Q: What does MACE-MPA-0 (machine-learned potential) give for AgSnZr (space group I4mm)?
A: The isotropic shear modulus μ (Hill approximation) is 19.99 GPa, the E_VRH is 55.42 GPa, the elastic constant C11 is 104.0 GPa, the elastic constant C12 is 58.71 GPa, the elastic constant C13 is 77.81 GPa and the elastic constant C33 is 96.59 GPa.